Computed values

[rev-vdW-DF2] AlH(N(CH3)2)2(ad) on the (110) face of RuAl ending in a mixed Al–Ru layer: shortest bond from adsorbate Al to surface Ru = 2.50 Å, shortest bond from adsorbate Al to surface Al = 2.66 Å, shortest bond from adsorbate N to surface Ru = 2.33 Å, shortest bond from adsorbate H to surface Ru = 1.74 Å, longest Al-N bond length within the adsorbate = 1.89 Å, longest C-N bond length within the adsorbate = 1.47 Å